First-principles data

compound; symmetry; system; functional; remark; electron effective mass [electron masses]
Ge₃O₈Sn₅; P4mm; +0.75% biaxial strain in the (001) plane; rev-vdW-DF2; -; 0.28
AsBa₂BiO₆; Fm3̄m; -; HSE; -; 0.31
Ga4AlP2As3; Imm2; +1.2% biaxial strain in the (010) plane; r²SCAN; doubtful; 0.10
Ba₂BiCl; R3̄m; -; WC; -; 0.43
Cd₂Mg₂S₃Se; R3m; -; HSE; -; 0.21
AgGaCl4; P-1; -; r2SCAN+D3(BJ); -; 0.46
Al₂InSb₃; Imm2; +2.25% shear strain between [010] and [100]; mBJ; doubtful; 0.09
GaAl3P2Sb2; Amm2; -1% uniaxial strain along [001]; optB88-vdW; doubtful; 0.13
reidite (O₄SiZr); -; +0.75% biaxial strain in the (110) plane; HSE; doubtful; 3.69
Pb4HgO5; I4/m; -; GGA-PBEsol; -; 0.32
C₂H₆S₆; P2₁/c; -; rVV10; -; 2.00
O₄SiTi; I4̄m2; -; r²SCAN; doubtful; 1.14
TaNO; C2/m; +1.5% shear strain between [100] and [010]; GGA-PBEsol; -; 1.17
AlBiO₆Sr₂; I4/m; -; GGA-PBEsol; -; 0.38
CuF₆Rb; R3̄; on the lattice of RbAuF6; GGA-PBEsol; doubtful: two programs disagree under PBEsol; 5.15
InLaS₂; R3̄m; -1.5% biaxial strain in the (0001) plane; HSE; -; 0.99
Br₅CuLi₄; R3m; -; r²SCAN; -; 0.38
2H-Se₂W; P6₃/mmc; +1.12% shear strain between [1-100] and [11-20]; r2SCAN+rVV10; doubtful; 0.50
C10H18Br2N4Se2Sn; P-1; -; HSE06+D3(BJ); doubtful; 2.30
Mg2Lu2O5; P63/mmc; -; r²SCAN; -; 0.41
Bi₂MgO₆; P3̄1m; -; GGA-PBEsol; doubtful: the gap is so narrow that the bands may be inverted; 0.13
CdMg₂O₄Zn; C2/m; -; r²SCAN; -; 0.27
GeP₆Si₂Zn₃; C2; -; GGA-PBEsol; -; 0.20
Br₂GeY₂; P3̄m1; -; r2SCAN+D3(BJ); -; 0.31
BrInSe; P6₃mc; -; r2SCAN+D3(BJ); -; 0.51
AgBiTe; C2/c; -; r2SCAN+SOC; -; 0.22
AlNbO₆Pb₂; Fm3̄m; -1.2% uniaxial strain along [110]; GLLB-SC; -; 0.72
FeBiTe; P21/c; on the lattice of FeSbTe; r²SCAN; doubtful; 2.17
Mg₂Pb₃Se₅; R3̄m; on the lattice of Pb3Cd2Se5; r²SCAN; -; 0.31
C6H6N2OSe2; P21; -; LDA; doubtful; 4.72
C₈H₆N₂O₂S₄; P1̄; at 1.5 GPa; HISS; -; 0.88
GeHfO₄; Pc; -; GGA-PBEsol; -; 0.55